First-principles data

crystal  system  method  remark  result
SiO2 (amorphous, 4.1 surface F per nm²)  surface O atom (bonded to Si, and to Al of the adsorbate; 0.4 Å below the adsorbate-free surface's top heavy atom) beside reacted AlMe3 (split into C2H6Al (on F and O) and CH3 (on Si)), adsorbed at a surface density of 0.69 × 10¹⁴ per cm²  HSE06 ΔSCF on r2SCAN+rVV10 geometries  its lab check passed, but had no case like this; one small patch, and a learned potential made the glass; the surface is metastable, as it has a lower form; other products may be lower  O 1s core-level binding energy (CLBE, from the surface's pre-adsorption vacuum level, aligned to one measured peak) 537.60 eV; O 1s relative binding energy (substrate line set to zero) -1.20 eV
clean Ru(0001)  O atom (in C4CrO4; bonded to C, and to Ru of the surface; O-C 1.22 Å, O-surface Ru 2.19 Å) of reacted Cr(CO)6 (split into C4CrO4 (on Ru) and 2 × CO (on Ru)), adsorbed at a surface density of 0.99 × 10¹⁴ per cm²  r2SCAN ΔSCF on r2SCAN+rVV10 geometries  its lab check passed, but had no case like this; other products may be lower  Fermi-referenced O 1s XPS binding energy calibrated to a single measured peak 530.88 eV
surface-hydroxylated (0001) α-Al2O3 (areal density of bridging OH = 15.3 nm⁻²)  surface O atom (bonded to H and 2 Al, and to Al of the adsorbate; donating 2 H bonds to O; 0.1 Å above the adsorbate-free surface's top heavy atom) beside the adsorbed product of the step O-AlMe2* + O3 → O-AlMe(CH2-OOOH)* (earlier: AlMe3 monomer binds at O-H and loses Me as CH4), adsorbed at a surface density of 0.73 × 10¹⁴ per cm²  HSE06 ΔSCF on r2SCAN+rVV10 geometries  its lab check passed, but had no case like this; the product may have lower forms  O 1s core-level binding energy (CLBE, from the surface's pre-adsorption vacuum level, aligned to one measured peak) 535.85 eV; O 1s relative binding energy (substrate line set to zero) 1.70 eV
(2×2) phase of fcc-site O on Ir(111) at 1/4 ML coverage  surface O atom (bonded to N of the adsorbate; 1.9 Å above the adsorbate-free surface's top heavy atom) beside reacted NF3 (split into NO (with O from the slab, with no bond to the surface) and 3 × F (on Ir)), adsorbed at a surface density of 0.98 × 10¹⁴ per cm²  RPBE ΔSCF on r2SCAN+rVV10 geometries  its lab check passed, but had no case like this; other products may be lower  Fermi-referenced O 1s XPS binding energy calibrated to a single measured peak 533.96 eV
amorphous HfO2 with a surface OH density of 6.7 nm⁻²  surface O atom (bonded to 2 H and Hf; donating 2 H bonds to O; 1.2 Å below the adsorbate-free surface's top heavy atom) beside reacted CF3COOH (split into C2F3O2 (on Hf) and H (on O)), adsorbed at a surface density of 0.84 × 10¹⁴ per cm²  r2SCAN ΔSCF on r2SCAN+rVV10 geometries  its lab check passed, but had no case like this; one small patch, and a learned potential made the glass; other products may be lower  O 1s core-level binding energy (CLBE, from the surface's pre-adsorption vacuum level, aligned to one measured peak) 538.30 eV; O 1s relative binding energy (substrate line set to zero) 3.95 eV; ΔBE_initial(O 1s) vs. substrate peak 2.26 eV; final-state contribution to the O 1s core-level shift relative to the substrate peak 1.69 eV
amorphous layers of HfO2 and SiO2 between TiN(001) contacts with 1.7 × 10¹⁴ cm⁻² of additional oxygen  O atom (bonded to 2 Si at 1.60 to 1.63 Å with an angle of 148°; 4.4 Å into the amorphous SiO2 from the electrode's outer plane) in a stack  LAK ΔSCF on r2SCAN geometries  atoms' shifts narrowly missed their lab check; one small model of the interface; the oxide's binding energies are probably too high  XPS binding energy of O 1s with respect to the Fermi level, calibrated to a single experimental line 533.30 eV
clean Ge(100)-p(2×2) with buckled dimers  O atom (bonded to 2 Ge of the surface) of reacted N2O (split into N2 (with no bond to the surface) and O (on Ge)), adsorbed at a surface density of 0.78 × 10¹⁴ per cm²  r2SCAN ΔSCF on r2SCAN+rVV10 geometries  other products may be lower  O 1s core-level binding energy (CLBE, from the surface's pre-adsorption vacuum level, aligned to one measured peak) 534.76 eV
surface-hydroxylated m-ZrO2(-111) (4.5 OH_br/nm²)  surface O atom (bonded to O and 3 Zr; 2.7 Å below the adsorbate-free surface's top heavy atom) beside reacted XeF2 (split into Xe (with no bond to the surface) and 2 × F (on Zr)), adsorbed at a surface density of 0.75 × 10¹⁴ per cm²  HSE06 ΔSCF on r2SCAN+rVV10 geometries  its lab check passed, but had no case like this; other products may be lower  O 1s core-level binding energy (CLBE, from the surface's pre-adsorption vacuum level, aligned to one measured peak) 536.82 eV; O 1s relative binding energy (substrate line set to zero) 2.19 eV
bare amorphous InGaZnO4  surface O atom (bonded to Zn, In and Ga; 2.3 Å below the adsorbate-free surface's top heavy atom) beside intact adsorbed SiMe3(NHSiMe3), coverage 0.86 per nm²  r2SCAN ΔSCF on r2SCAN+rVV10 geometries  its lab check passed, but had no case like this; one small patch, and a learned potential made the glass; a bond of the surface opens  O 1s core-level binding energy (CLBE, from the surface's pre-adsorption vacuum level, aligned to one measured peak) 536.29 eV; O 1s relative binding energy (substrate line set to zero) 0.25 eV; ΔBE_initial(O 1s) vs. substrate peak 0.54 eV; final-state contribution to the O 1s core-level shift relative to the substrate peak -0.29 eV
a-Si3N4 with 4.3 NH2/nm² and 4.3 NH/nm²  O atom (bonded to Ru, and to N of the surface) of intact adsorbed RuO4, adsorbed at a surface density of 0.86 × 10¹⁴ per cm²  HSE06 ΔSCF on r2SCAN+rVV10 geometries  its lab check passed, but had no case like this; one small patch, and a learned potential made the glass; the surface is metastable, as it has a lower form; a bond of the surface opens; less sure, as electrons probably drifted into a level that the hole pulls down  O 1s core-level binding energy (CLBE, from the surface's pre-adsorption vacuum level, aligned to one measured peak) 536.22 eV
amorphous HfO2 sandwiched between TiN(001) electrodes  O atom (bonded to 3 Hf at 2.07 to 2.18 Å; 4.1 Å into the amorphous HfO2 from the electrode's outer plane) in a stack  LAK ΔSCF on r2SCAN geometries  atoms' shifts narrowly missed their lab check; one small model of the interface; the stack has a lower, rebuilt form; the oxide's binding energies are probably too high  XPS binding energy of O 1s with respect to the Fermi level, calibrated to a single experimental line 531.23 eV
Si(100)-(2×1), with one OH and one H on each dimer, and every OH on the same side of the row  surface O atom (bonded to H and Si, and to Zr of the adsorbate; level with the adsorbate-free surface's top heavy atom; one of 2 alike) beside intact adsorbed ZrCl4, coverage 0.85 per nm²  PBEsol ΔSCF on r2SCAN+rVV10 geometries  its lab check passed, but had no case like this  O 1s core-level binding energy (CLBE, from the surface's pre-adsorption vacuum level, aligned to one measured peak) 537.05 eV